Simulation summary

crystal; symmetry; case; functional; remark; result
Y2SiS; I41/amd; Cl substituting for S, 10% Cl; LDA; -; density of electronic states g(E) within roughly 0.4 eV on either side of the Fermi level 0.242 states/eV per atom
Au3AgZn4; R-3m, No. 166; -; PBEsol; -; theoretical band gap 0.00 eV
ScPdAuAg(1 0 0) surface; I-4m2, No. 119; 8.0 Å slab; v2-sregTM; -; theoretical band gap 0.00 eV
Ge; P4_32_12, No. 96; Mn_Ge defect (site 1 of 2), 1 out of 48; r2SCAN; -; "M_tot per cell 3 μ_B; maximum local spin moment 3.831 μ_B"
Fr2VOF5(1 0 0) surface; I4mm, No. 107; 9.5 Å slab; PBEsol; doubtful: the cell isn't fully relaxed; surface formation energy 0.12 J/m²
Ga7AlP2Sb6; R3m, No. 160; -; PET-MAD-S 1.6 (machine-learned potential); -; B0 55 GPa
Ca2NiC2; P-3m1, No. 164; V_Ni[0] defect, supercell size: 30 atoms; PBEsol; -; density of electronic states g(E) within roughly 0.4 eV on either side of the Fermi level 0.530 states/eV per atom
RuPdGa2; P4/mmm, No. 123; -; PET-MAD-S 1.6 (machine-learned potential); -; "elastic tensor component C44 71.76 GPa; isotropic Poisson ratio (VRH) 0.312; polycrystalline longitudinal sound velocity 5.164 km/s; transverse sound velocity vt of the polycrystalline aggregate 2.700 km/s; Debye temperature from elastic constants 374.8 K"
Mn2Co8Al3In3; Pm, No. 6; -; PBEsol; -; magnetization M 0.59 Bohr magnetons per atom
In6NP3As2; Pm, No. 6; Pb_In defect (site 2 of 6), 1 out of 12; r²SCAN+rVV10; -; ΔE_sub 1.24 eV
LaCuSe2; P2_1/c, No. 14; P_Se defect (3-fold site), 1 out of 16; PBEsol; doubtful; "M_tot per cell 0.248 μ_B; maximum local spin moment 0.036 μ_B"
Hf2Ti3Ge4(0 1 0) surface; P2_1/c, No. 14; 6.8 Å slab; HISS; -; theoretical band gap 0.00 eV
In3N2P; P1, No. 1; N_i[0] defect, supercell size: 24 atoms; PBE0; doubtful: the moment doesn't fit the electron count, so bands are partly filled on this k-mesh; "theoretical E_LUMO − E_HOMO 0.000 eV; M_tot per cell 1.25 μ_B; maximum local spin moment 0.300 μ_B"
ScHf2Al9; P4/mmm, No. 123; B_i[0] defect, supercell size: 24 atoms; r²SCAN+SOC; -; density of electronic states g(E) within roughly 0.4 eV on either side of the Fermi level 0.348 states/eV per atom
Cu2InAlSe4(1 0 0) surface; I-42m, No. 121; 14.2 Å slab; r2SCAN; doubtful: it includes the strain energy of another functional's geometry; surface formation energy 0.75 J/m²
Na2LaSbTe4; P2/m, No. 10; -; HSE06; -; theoretical band gap 1.32 eV